Simulation summary

Formula  Case  Functional  Remark  Stable charge with the Fermi level at the VBM of Si [e]  Stable charge with the Fermi level at the CBM of Si [e]
silicon vacancy (V_Si) in the vicinity of the Si(110)-SiO2 interface  Δz = 2.9 Å into Si from interface 1, site with coordination 4 (all Si)  r2SCAN  one site in one model; shallow levels aren't counted  0.00  -1